- Ti2MoC3 [Pnma], (001) surface, ending in half a plane of Ti2C2 over Mo: r2SCAN vacuum work function 3.44 eV